DFT results

Compound & Space group & Case & lab value & Theory & Remark & Result \\
\hline
LaPtAs & P-6m2 & Ba substituting for La, 1 in 12 & - & PBEsol & - & ΔE$_{sub}$ 1.11 eV \\
TaPd$_9$Ga$_2$ & P4/mmm, tetragonal & neutral Pd antisite on the Ta site, 48-atom host supercell & - & r2SCAN & doubtful: the cells may differ in a second way, such as a distortion that only some of them made, so their differences needn't come from the stated change & average nearest-neighbor outward relaxation at the defect site 0.062 Å; maximum host-atom displacement 0.233 Å \\
CsRbCdHgSb$_2$ & P3m1, trigonal & neutral Rb-site vacancy, 24-atom host supercell & - & HSE06 & doubtful & total spin moment per cell 0.500 Bohr magnetons; maximum site-projected spin moment 0.069 Bohr magnetons \\
ZrCo3Si2 & P6/mmm & - & - & SOGGA11 & - & density of electronic states g(E) within roughly 0.4 eV on either side of the Fermi level 0.691 states/eV per atom \\
Pd$_4$GaAl$_3$ & R3, rhombohedral & neutral Pd-site vacancy (13-fold site), 32-atom host supercell & - & HSE06 & - & density of electronic states g(E) within roughly 0.4 eV on either side of the Fermi level 0.248 states/eV per atom \\
Nb$_3$MoAl$_2$C$_2$ & P3m1, trigonal & substitutional Cr on the Nb site (site 1 of 3), 1/12 substitution & - & PBEsol & - & ΔE$_{sub}$ 1.19 eV \\
(010)-oriented Mn$_2$Fe$_3$Pd surface & C2/m, monoclinic & 3.5 Å thin film & - & r2SCAN & - & work function Φ 4.29 eV \\
HfV2O7 & Pa-3 & Ge substituting for O (next to 2 V), 1 in 28 & - & HSE06 & - & calculated widest band gap in the vicinity of the Fermi level 2.102 eV; calculated energy gap between occupied and unoccupied states 1.317 eV; total spin moment per cell 2 Bohr magnetons \\
BaVAsO$_6$ & P312, trigonal & neutral O-site vacancy, 27-atom host supercell & - & r2SCAN & - & total spin moment per cell 2 Bohr magnetons; maximum site-projected spin moment 0.792 Bohr magnetons \\
Mg$_2$AuZn$_3$ & Fmmm, orthorhombic & - & - & r2SCAN & - & lattice constant a 5.999 Å; unit-cell parameter b 8.771 Å; unit cell dimension c 15.28 Å \\
(100)-oriented Sr$_2$BeP$_2$ surface & Cmc2$_1$, orthorhombic & 5.9 Å thin film & - & HSE06 & - & CBM depth below vacuum 2.62 eV \\
BaCaAg$_2$As$_2$ & P$\bar{3}$m1, trigonal & - & - & vdW-DF2 & - & formation energy -0.80 eV/atom \\
(010)-oriented VGaO$_3$ surface & Cmcm, orthorhombic & 12.1 Å thin film & - & r2SCAN & not the ground state & valence band maximum below the vacuum level 4.04 eV \\
PdB$_{11}$Si$_4$ & P1, triclinic & dopants close together & - & MACE-MPA-0 (machine-learned potential) & - & pair interaction energy (negative = attractive) -1.747 eV \\
(10$\bar{1}$0)-oriented Rh$_2$In$_2$Sn surface & P$\bar{3}$m1, trigonal & 3.8 Å thin film & - & HISS+SOC & doubtful & density of electronic states g(E) within roughly 0.2 eV on either side of the Fermi level 0.539 states/eV per atom \\
CoPtCu$_2$ & P4mm, tetragonal & - & - & PBEsol & - & formation energy 0.00 eV/atom \\
Ag$_4$Si & Cc, monoclinic & - & - & BEEF-vdW & - & density of electronic states g(E) within roughly 0.4 eV on either side of the Fermi level 0.146 states/eV per atom \\
(10$\bar{1}$0)-oriented Y$_3$CuAl$_3$Ge$_2$ surface & P$\bar{6}$2m, hexagonal & 12.0 Å thin film & - & r2SCAN & - & density of electronic states g(E) within roughly 0.2 eV on either side of the Fermi level 0.417 states/eV per atom \\
(100)-oriented Ga$_3$N$_2$P surface & Imm2, orthorhombic & 10.2 Å thin film & - & r2SCAN & - & surface energy γ 1.03 J/m^2 \\
SnGe & Cm, monoclinic & neutral Ge antisite on the Sn site (next to 3 Ge and 1 Sn), 36-atom host supercell & - & r2SCAN & - & average nearest-neighbor outward relaxation at the defect site -0.131 Å; maximum host-atom displacement 0.137 Å \\
HfSTe & P3m1, trigonal & two-dimensional structure, 1 layer thick & - & rVV10 & doubtful & work function Φ 4.79 eV \\
Y2Zn5Si & P21/m & neutral O interstitial, 32-atom cell & - & r2SCAN & - & density of electronic states g(E) within roughly 0.4 eV on either side of the Fermi level 0.316 states/eV per atom \\
niobium disulphide (NbS$_2$) & R3m, rhombohedral & two-dimensional structure, 1 layer thick & bulk NbS2 (2H, P63/mmc): band gap = 0 eV (a metal, no gap) & HISS & - & calculated energy band gap 0.00 eV \\
ZrV2Te6 & C2/m & sheet, 1 layer & - & optB88-vdW & - & work function Φ 5.05 eV \\